Calculations on Sc2Si4O11 (No. 5) with HSE06 yield a calculated least direct gap of 6.68 eV. With r2SCAN, we obtain for Hf3SnO8 (No. 3) a shear modulus of 82 GPa and a Young's modulus of 216 GPa. With r2SCAN, we obtain for HfGe2N4 (P-3m1) a magnetic moment of 0.00 μB per atom. Calculations on Sc7As3Se6 (No. 123) with HSE06 yield a calculated band gap of 0.18 eV. Calculations on BaSrLa2O4 (P4/mmm) with r2SCAN yield a shear modulus of 55 GPa and a Young's modulus of 142 GPa. With r2SCAN, we obtain for a (116)-oriented CaPt2Be2 surface (No. 139) a surface energy of 1.43 J/m². With a fit to the RPA's screening (on r2SCAN's bands), we obtain for sillenite PbBi12O20 an inverse range of the screening of 1.28 Å⁻¹. With HSE06, we obtain for Na2WO3(TeO3) (No. 198) a volume of 15.1 Å³ per atom.